Simulation summary

* NaGe3P3 [Pmc2_1], free carriers (electrons): HSE06+SOC thermoelectric power (TEP) at 900 K with doping of 1e+18 per cubic centimetre -600 μV/K, thermoelectric power (TEP) at 900 K with doping of 1e+19 per cubic centimetre -407 μV/K, thermoelectric power (TEP) at 900 K with doping of 1e+20 per cubic centimetre -248 μV/K, thermoelectric power (TEP) at 900 K with doping of 1e+21 per cubic centimetre -145 μV/K
* CaAl2Si2-type Cd2BaAs2 [P-3m1], holes in the valence band: r2SCAN+SOC (remark: The undoped crystal's own electrons and holes change the coefficient by 10 μV/K or more up to 10¹⁹ per cm³ at 900 K, and the second set's often at heavier doping and lower temperature too. Those values hang on the gap, and on giving electrons and holes the same relaxation time. r2SCAN usually makes a gap too narrow. HSE06 gives these bands a gap of 0.88 eV) thermoelectric power (TEP) at 900 K with doping of 1e+18 per cubic centimetre 129 μV/K, thermoelectric power (TEP) at 900 K with doping of 1e+19 per cubic centimetre 402 μV/K, thermoelectric power (TEP) at 900 K with doping of 1e+20 per cubic centimetre 234 μV/K, thermoelectric power (TEP) at 900 K with doping of 1e+21 per cubic centimetre 106 μV/K
* InSbSe2 [R-3m], free carriers (electrons): HSE06+SOC thermoelectric power (TEP) at 900 K with doping of 1e+18 per cubic centimetre 28 μV/K, thermoelectric power (TEP) at 900 K with doping of 1e+19 per cubic centimetre 21 μV/K, thermoelectric power (TEP) at 900 K with doping of 1e+20 per cubic centimetre -44 μV/K, thermoelectric power (TEP) at 900 K with doping of 1e+21 per cubic centimetre -87 μV/K
* Nd2O2(CN2) [P-3m1], electrons: HSE06 hybrid DFT thermoelectric power (TEP) at 900 K with doping of 1e+18 per cubic centimetre -720 μV/K, thermoelectric power (TEP) at 900 K with doping of 1e+19 per cubic centimetre -523 μV/K, thermoelectric power (TEP) at 900 K with doping of 1e+20 per cubic centimetre -329 μV/K, thermoelectric power (TEP) at 900 K with doping of 1e+21 per cubic centimetre -151 μV/K
* LiMg2RuH7 [P63/mmc], electrons: HSE06+SOC thermoelectric power (TEP) at 900 K with doping of 1e+18 per cubic centimetre -730 μV/K, thermoelectric power (TEP) at 900 K with doping of 1e+19 per cubic centimetre -532 μV/K, thermoelectric power (TEP) at 900 K with doping of 1e+20 per cubic centimetre -336 μV/K, thermoelectric power (TEP) at 900 K with doping of 1e+21 per cubic centimetre -157 μV/K
* diniobium trioxide [R-3], holes in the valence band: HSE06+SOC thermoelectric power (TEP) at 900 K with doping of 1e+18 per cubic centimetre 229 μV/K, thermoelectric power (TEP) at 900 K with doping of 1e+19 per cubic centimetre 239 μV/K, thermoelectric power (TEP) at 900 K with doping of 1e+20 per cubic centimetre 224 μV/K, thermoelectric power (TEP) at 900 K with doping of 1e+21 per cubic centimetre 73 μV/K
* Ta2Ba2O7 [Cmcm], free carriers (electrons): r2SCAN+SOC thermoelectric power (TEP) at 900 K with doping of 1e+18 per cubic centimetre -724 μV/K, thermoelectric power (TEP) at 900 K with doping of 1e+19 per cubic centimetre -526 μV/K, thermoelectric power (TEP) at 900 K with doping of 1e+20 per cubic centimetre -330 μV/K, thermoelectric power (TEP) at 900 K with doping of 1e+21 per cubic centimetre -151 μV/K
* Ga3AsS3 [Cm], holes in the valence band: r2SCAN+SOC thermoelectric power (TEP) at 900 K with doping of 1e+18 per cubic centimetre 669 μV/K, thermoelectric power (TEP) at 900 K with doping of 1e+19 per cubic centimetre 475 μV/K, thermoelectric power (TEP) at 900 K with doping of 1e+20 per cubic centimetre 278 μV/K, thermoelectric power (TEP) at 900 K with doping of 1e+21 per cubic centimetre 87 μV/K
* scandium sesquiselenide [Fddd], free carriers (electrons): HSE06+SOC thermoelectric power (TEP) at 900 K with doping of 1e+18 per cubic centimetre -647 μV/K, thermoelectric power (TEP) at 900 K with doping of 1e+19 per cubic centimetre -451 μV/K, thermoelectric power (TEP) at 900 K with doping of 1e+20 per cubic centimetre -256 μV/K, thermoelectric power (TEP) at 900 K with doping of 1e+21 per cubic centimetre -90 μV/K
* ZnCdSeS [P3m1], holes in the valence band: HSE06+SOC thermoelectric power (TEP) at 900 K with doping of 1e+18 per cubic centimetre 639 μV/K, thermoelectric power (TEP) at 900 K with doping of 1e+19 per cubic centimetre 442 μV/K, thermoelectric power (TEP) at 900 K with doping of 1e+20 per cubic centimetre 256 μV/K, thermoelectric power (TEP) at 900 K with doping of 1e+21 per cubic centimetre 118 μV/K
* VBO4 [I-4], holes in the valence band: HSE06+SOC thermoelectric power (TEP) at 900 K with doping of 1e+18 per cubic centimetre 886 μV/K, thermoelectric power (TEP) at 900 K with doping of 1e+19 per cubic centimetre 687 μV/K, thermoelectric power (TEP) at 900 K with doping of 1e+20 per cubic centimetre 489 μV/K, thermoelectric power (TEP) at 900 K with doping of 1e+21 per cubic centimetre 291 μV/K
* Ag2BaGeSe2S2 [C2], holes in the valence band: HSE06+SOC thermoelectric power (TEP) at 900 K with doping of 1e+18 per cubic centimetre 529 μV/K, thermoelectric power (TEP) at 900 K with doping of 1e+19 per cubic centimetre 333 μV/K, thermoelectric power (TEP) at 900 K with doping of 1e+20 per cubic centimetre 154 μV/K
* BaGaBO3F2 [P6_3/m], holes in the valence band: r2SCAN+SOC thermoelectric power (TEP) at 900 K with doping of 1e+18 per cubic centimetre 845 μV/K, thermoelectric power (TEP) at 900 K with doping of 1e+19 per cubic centimetre 647 μV/K, thermoelectric power (TEP) at 900 K with doping of 1e+20 per cubic centimetre 448 μV/K, thermoelectric power (TEP) at 900 K with doping of 1e+21 per cubic centimetre 248 μV/K
* bixbyite dysprosium sesquioxide, free carriers (electrons): r2SCAN+SOC thermoelectric power (TEP) at 900 K with doping of 1e+18 per cubic centimetre -548 μV/K, thermoelectric power (TEP) at 900 K with doping of 1e+19 per cubic centimetre -352 μV/K, thermoelectric power (TEP) at 900 K with doping of 1e+20 per cubic centimetre -168 μV/K, thermoelectric power (TEP) at 900 K with doping of 1e+21 per cubic centimetre -41 μV/K
* Ba2H3Br [P-3m1], free carriers (electrons): HSE06+SOC thermoelectric power (TEP) at 900 K with doping of 1e+18 per cubic centimetre -690 μV/K, thermoelectric power (TEP) at 900 K with doping of 1e+19 per cubic centimetre -492 μV/K, thermoelectric power (TEP) at 900 K with doping of 1e+20 per cubic centimetre -299 μV/K, thermoelectric power (TEP) at 900 K with doping of 1e+21 per cubic centimetre -140 μV/K
* In3AgP2Se2 [P-4m2], free carriers (electrons): r2SCAN+SOC (remark: The undoped crystal's own electrons and holes change the coefficient by 10 μV/K or more up to 10¹⁸ per cm³ at 900 K, and the second set's often at heavier doping and lower temperature too. Those values hang on the gap, and on giving electrons and holes the same relaxation time. r2SCAN usually makes a gap too narrow. HSE06 gives these bands a gap of 0.92 eV) thermoelectric power (TEP) at 900 K with doping of 1e+18 per cubic centimetre -202 μV/K, thermoelectric power (TEP) at 900 K with doping of 1e+19 per cubic centimetre -150 μV/K
* BaPd2S4 [P21/m], electrons: HSE06+SOC thermoelectric power (TEP) at 900 K with doping of 1e+18 per cubic centimetre -625 μV/K, thermoelectric power (TEP) at 900 K with doping of 1e+19 per cubic centimetre -427 μV/K, thermoelectric power (TEP) at 900 K with doping of 1e+20 per cubic centimetre -235 μV/K, thermoelectric power (TEP) at 900 K with doping of 1e+21 per cubic centimetre -82 μV/K
* TaLaS4 [I4_1/amd], free carriers (electrons): HSE06+SOC thermoelectric power (TEP) at 900 K with doping of 1e+18 per cubic centimetre -599 μV/K, thermoelectric power (TEP) at 900 K with doping of 1e+19 per cubic centimetre -402 μV/K, thermoelectric power (TEP) at 900 K with doping of 1e+20 per cubic centimetre -213 μV/K, thermoelectric power (TEP) at 900 K with doping of 1e+21 per cubic centimetre -61 μV/K
* alpha-rubidium azide, free carriers (electrons): HSE06+SOC thermoelectric power (TEP) at 900 K with doping of 1e+18 per cubic centimetre -704 μV/K, thermoelectric power (TEP) at 900 K with doping of 1e+19 per cubic centimetre -507 μV/K, thermoelectric power (TEP) at 900 K with doping of 1e+20 per cubic centimetre -314 μV/K, thermoelectric power (TEP) at 900 K with doping of 1e+21 per cubic centimetre -156 μV/K
* Zn2VO7P [Cm], free carriers (electrons): HSE06+SOC (remark: The electrons are so heavy that they may hop rather than move in bands, which the calculation assumes) thermoelectric power (TEP) at 900 K with doping of 1e+18 per cubic centimetre -823 μV/K, thermoelectric power (TEP) at 900 K with doping of 1e+19 per cubic centimetre -624 μV/K, thermoelectric power (TEP) at 900 K with doping of 1e+20 per cubic centimetre -426 μV/K, thermoelectric power (TEP) at 900 K with doping of 1e+21 per cubic centimetre -229 μV/K
* PtSi3As2 [P1], free carriers (electrons): r2SCAN+SOC (remark: The undoped crystal's own electrons and holes change the coefficient by 10 μV/K or more up to 10¹⁸ per cm³ at 600 K and up to 10¹⁹ at 900 K, and the second set's often at heavier doping and lower temperature too. Those values hang on the gap, and on giving electrons and holes the same relaxation time. r2SCAN usually makes a gap too narrow. HSE06 gives these bands a gap of 0.76 eV) thermoelectric power (TEP) at 900 K with doping of 1e+18 per cubic centimetre -181 μV/K, thermoelectric power (TEP) at 900 K with doping of 1e+19 per cubic centimetre -344 μV/K, thermoelectric power (TEP) at 900 K with doping of 1e+20 per cubic centimetre -233 μV/K, thermoelectric power (TEP) at 900 K with doping of 1e+21 per cubic centimetre -81 μV/K
* YLa3O6 [R-3], holes in the valence band: HSE06+SOC (remark: The holes are so heavy that they may hop rather than move in bands, which the calculation assumes) thermoelectric power (TEP) at 900 K with doping of 1e+18 per cubic centimetre 869 μV/K, thermoelectric power (TEP) at 900 K with doping of 1e+19 per cubic centimetre 671 μV/K, thermoelectric power (TEP) at 900 K with doping of 1e+20 per cubic centimetre 472 μV/K, thermoelectric power (TEP) at 900 K with doping of 1e+21 per cubic centimetre 274 μV/K
* ZnGaPS [R3m], electrons: r2SCAN+SOC thermoelectric power (TEP) at 900 K with doping of 1e+18 per cubic centimetre -642 μV/K, thermoelectric power (TEP) at 900 K with doping of 1e+19 per cubic centimetre -444 μV/K, thermoelectric power (TEP) at 900 K with doping of 1e+20 per cubic centimetre -257 μV/K, thermoelectric power (TEP) at 900 K with doping of 1e+21 per cubic centimetre -123 μV/K
* Ba2LaAuO6 [Fm-3m], holes: r2SCAN+SOC thermoelectric power (TEP) at 900 K with doping of 1e+18 per cubic centimetre 834 μV/K, thermoelectric power (TEP) at 900 K with doping of 1e+19 per cubic centimetre 636 μV/K, thermoelectric power (TEP) at 900 K with doping of 1e+20 per cubic centimetre 438 μV/K, thermoelectric power (TEP) at 900 K with doping of 1e+21 per cubic centimetre 242 μV/K